HSE06 gives a single oxygen vacancy with an added SH unit near the amorphous Al2O3/amorphous InGaZnO4 heterointerface (0.2 Å into the amorphous InGaZnO4 from interface 1) (remark: one site in one model; shallow levels aren't counted; the passivant doesn't stay bonded at the defect) a stable defect charge at E_F − E_V = 0, with E_V that of a-InGaZnO4 of 4 e and a stable charge state at the CBM of amorphous InGaZnO4 of 1 e. TASK predicts that oxygen vacancy near the a-SiO2/a-InGaZnO4 interface (model 2) (0.5 Å into the amorphous InGaZnO4 from interface 2) (remark: one site in one model; shallow levels aren't counted; the defect moves or rebonds away from this site; a lower structure may be missing) has a stable defect charge at E_F − E_V = 0, with E_V that of a-InGaZnO4 of 2 e and a stable charge state at the CBM of amorphous InGaZnO4 of 0.00 e.